First-principles data

Calculations on CaTiN₂ (Pmmn, no. 59) with HSE06 yield a calculated minimum vertical band gap of 1.753 eV.